{"compound": "InGaZnO₄ (amorphous, quench rate = 270 K/ps)", "system": "O atom (bonded to 2 In and 1 Ga at 1.84 to 2.20 Å), no defects, quench #1", "method": "HSE06 on r2SCAN geometries", "remark": "such values missed their lab check; a learned potential made the glass; the sign means little, as η is near 1", "quadrupole coupling C_Q of ¹⁷O [MHz]": 6.07}